DFT results

ferroelectric o-phase (Pca21) HfO2 (001) layer between two grounded W (110) contacts, 8 cation planes thick, bcc W strained to fit the film, abrupt single-domain model, polarization counted from cubic fluorite, with 1 O added for each outermost cation at its top interface, at the bottom electrode
functional: PBEsol with a finer k-mesh on r2SCAN+rVV10 geometries
remark: the same calculation in r2SCAN+rVV10 missed its lab check; includes any change in the interface's bonding
change in the electron barrier on polarization switching (pointing away from the electrode minus toward it): -0.52 eV

(0001)-oriented wurtzite Al0.67Sc0.33N between short-circuited titanium-terminated TiN(111) electrodes, 8 cation planes thick, ordered alloy with zigzag chains of the rarer cation, rock-salt TiN strained to fit the film, abrupt single-domain model, with Pt in place of the metal of the electrode's first plane at its top interface, at the bottom electrode
functional: PBEsol on r2SCAN+rVV10 geometries
remark: the same calculation in r2SCAN+rVV10 missed its lab check; the electrode is strained by up to 5.6%; an electrode reconstructed; includes any change in the interface's bonding
change in the electron barrier on polarization switching (pointing away from the electrode minus toward it): -0.90 eV

a shorted capacitor of polar (Pca21) Hf0.5Zr0.5O2 (001) between Si-ended CoSi2(001) electrodes, 8 cation planes thick, ordered alloy, fluorite-type CoSi2 strained to fit the film, abrupt single-domain model, polarization counted from cubic fluorite
functional: RPBE on r2SCAN+rVV10 geometries
remark: the same calculation in r2SCAN+rVV10 missed its lab check; the electrode is strained by up to 5.1%; includes any change in the interface's bonding
change in the electron barrier on polarization switching (pointing away from the electrode minus toward it): 0.02 eV

a shorted capacitor of polar (Pca21) Hf0.5Zr0.5O2 (001) between O-ended RuO2(100) electrodes, 8 cation planes thick, ordered alloy, rutile RuO2 strained to fit the film, abrupt single-domain model, polarization counted from cubic fluorite, with 1/2 O added and 1/2 H added for each outermost cation at its top interface, at the top electrode
functional: r2SCAN+rVV10
remark: this method missed its lab check; sensitive to spin; includes any change in the interface's bonding
change in the electron barrier on polarization switching (pointing away from the electrode minus toward it): -0.01 eV
effective screening length: -0.001 Å

a shorted capacitor of polar (Pca21) Hf0.5Zr0.5O2 (111) between Pt(111) electrodes, 6 cation planes thick, ordered alloy, fcc Pt strained to fit the film, abrupt single-domain model, polarization counted from cubic fluorite, with 1/2 O added for each outermost cation at its top interface, at the top electrode
functional: TASK on r2SCAN+rVV10 geometries
remark: the same calculation in r2SCAN+rVV10 missed its lab check; an electrode reconstructed; includes any change in the interface's bonding
change in the electron barrier on polarization switching (pointing away from the electrode minus toward it): -0.44 eV

ferroelectric o-phase (Pca21) Hf0.5Zr0.5O2 (001) layer between two grounded Mo (110) contacts, 8 cation planes thick, ordered alloy, bcc Mo strained to fit the film, abrupt single-domain model, polarization counted from cubic fluorite, with 1/2 O removed and 1/2 F added for each outermost cation at its top interface, at the top electrode
functional: PBEsol with a finer k-mesh on r2SCAN+rVV10 geometries
remark: the same calculation in r2SCAN+rVV10 missed its lab check; includes any change in the interface's bonding
change in the electron barrier on polarization switching (pointing away from the electrode minus toward it): -0.14 eV

shorted metal-ferroelectric-metal structure of Pca2_1 Hf0.5Zr0.5O2(001) with Ti-terminated TiN(111) as top and bottom electrodes, 8 cation planes thick, ordered alloy, rock-salt TiN strained to fit the film, single domain, polarization counted from cubic fluorite, with Ge in place of all the outermost cations at its top interface, at the bottom electrode
functional: RPBE on r2SCAN+rVV10 geometries
remark: the same calculation in r2SCAN+rVV10 missed its lab check; an interface reacted; includes any change in the interface's bonding
change in the electron barrier on polarization switching (pointing away from the electrode minus toward it): 0.50 eV

ferroelectric o-phase (Pca21) ZrO2 (001) layer between two grounded Mo (110) contacts, 10 cation planes thick, bcc Mo strained to fit the film, abrupt single-domain model, polarization counted from cubic fluorite
functional: PBEsol on r2SCAN+rVV10 geometries
remark: the same calculation in r2SCAN+rVV10 missed its lab check; includes any change in the interface's bonding
change in the electron barrier on polarization switching (pointing away from the electrode minus toward it): 0.03 eV